Calculated properties

lead metatantalate (PbTa2O6) in R3, No. 146
functional: PBE
m_e*: 1.16 mₑ

ordered Ga0.8In0.2N in R-3m, No. 166
functional: r2SCAN
m_e*: 0.24 mₑ

tetragonal lead titanate, under biaxial strain of +1.5% in the (001) plane, other dimensions fixed
functional: revTPSS
remark: doubtful: the result may have an error that comes from the set-up or the analysis
m_e*: 0.84 mₑ

BST50 (BaSrTi2O6) in R3m, No. 160
functional: PBEsol
m_e*: 0.76 mₑ

ordered Cd0.2Zn0.8O in Imm2, No. 44
functional: PBEsol
remark: doubtful: the gap is so narrow that the bands may be inverted
m_e*: 0.06 mₑ

ordered Mg0.5Cd0.5Te in P3m1, No. 156, at p = 8 GPa
functional: PBEsol
m_e*: 0.13 mₑ

SnZnO2 in P4mm, No. 99, at p = 1 GPa
functional: PBE+D3(BJ)
m_e*: 0.49 mₑ

Ge4S2SeTe in Cm
functional: PBE
remark: doubtful: the gap is so narrow that the bands may be inverted
m_e*: 0.12 mₑ

TiPtS4 in P2/m, No. 10
functional: LDA (VWN)
remark: doubtful
m_e*: 0.71 mₑ

SrCaS2 in P4/mmm
functional: GLLB-SC
remark: doubtful
m_e*: 0.45 mₑ

AlBN2 in Pmm2, No. 25
functional: GLLB-SC
m_e*: 0.50 mₑ

K2CaC2O6 in R-3m, No. 166
functional: LDA+U
m_e*: 1.10 mₑ

C in Fd-3m, -1% biaxial strain in the (001) plane
functional: LDA (VWN)
m_e*: 0.40 mₑ
experiment: unstrained C (diamond, Fd-3m): electron mass 0.386 m_e (single crystal, conductivity, time-resolved cyclotron resonance)

PbIn2ZrO6 in R32, No. 155
functional: r2SCAN
m_e*: 0.86 mₑ

CuAu-I Al0.5In0.5As, +1.6% [110] uniaxial strain
functional: GLLB-SC
m_e*: 0.08 mₑ

InGa3Al2N6 in Cm, No. 8
functional: r2SCAN
m_e*: 0.22 mₑ